DFT results

Compound, Symmetry, Case, Theory, Remark, Result
Sb3SeS, "Cmcm, #63", -, LDA, doubtful, DOS near EF (about ±0.2 eV) 0.405 states/eV per atom
LuCuP2, "P4/nmm, #129", -, optB86b-vdW, -, DOS near EF (about ±0.2 eV) 0.232 states/eV per atom
CoNiCuAl, "P4mm, #99", same cell size and shape as RuNiCuAl, rev-vdW-DF2, -, DOS near EF (about ±0.2 eV) 1.088 states/eV per atom; mean carrier speed at the Fermi energy 2.212 10⁵ m/s; spin polarisation in the vicinity of the Fermi level -64.67 %; highest spin magnetic moment among all atomic sites 1.654 μ_B
Sc5Co4Sn, P4/mmm, -, optPBE-vdW, -, DOS near EF (about ±0.2 eV) 0.535 states/eV per atom; spin polarisation in the vicinity of the Fermi level 7.40 %; highest spin magnetic moment among all atomic sites 0.451 μ_B
MgCdCo2O4, "Cmmm, #65", -, vdW-DF-cx, -, DOS near EF (about ±0.2 eV) 1.135 states/eV per atom; spin polarisation in the vicinity of the Fermi level -76.65 %; highest spin magnetic moment among all atomic sites 2.488 μ_B
UCoP2, "P4/nmm, #129", "uniaxial ε_[001] = +3%, ε⊥ = 0", MGGAC, doubtful, DOS near EF (about ±0.2 eV) 0.549 states/eV per atom; spin polarisation in the vicinity of the Fermi level 49.70 %; highest spin magnetic moment among all atomic sites 2.099 μ_B
Ti2AlO, "P63/mmc, #194", -, HISS, -, DOS near EF (about ±0.2 eV) 0.447 states/eV per atom
PtCuGaIn, "F-43m, #216", -, HSE, -, DOS near EF (about ±0.2 eV) 0.203 states/eV per atom; mean carrier speed at the Fermi energy 13.14 10⁵ m/s; C11 124.2 GPa; C12 129.0 GPa; C44 2.72 GPa